With r²SCAN+rVV10, we obtain for chromium diarsenide(110) in Cmc2$_{1}$ (8.8 Å film) a surface energy of 0.9 J/m2.